Crystal  Case  Method  Remark  Result
GaAs  Ga_As-N_As associate, charge -1, spin 1/2, about C1 symmetry, nucleus: As with 4 Ga at 2.44 to 2.59 Å, 3.81 Å from the atom with the most spin  PBEsol on HSE06 geometries  -  arsenic-75 quadrupolar coupling constant CQ -12.6 MHz; ∫(ρ↑ − ρ↓) dV over the atom's Voronoi cell 0.042 electrons
reaction NiCp(NO)* → Ni(Cp)* + NO* on Si-terminated NiSi2(111) precovered with 5.2 I per nm²  1.15 nm² surface supercell  rev-vdW-DF2  this method missed its lab check on clean surfaces' barriers; it binds differently on the clean surface  ΔEa,app (covered − clean), with gas-phase reference states 0.87 eV